Simulation summary

monoclinic HfO2, substitutional niobium impurity at the hafnium site complexed with a fluorine interstitial defect, charge +1, spin 1/2, about C1 symmetry, nucleus: F with 2 O at 2.09 to 2.34 Å and 3 Hf at 2.23 to 2.42 Å, part of the defect, 2.09 Å from the atom with the most spin by PBEsol on HSE06 geometries → net spin on the atom (in its Voronoi cell) 0.106 electrons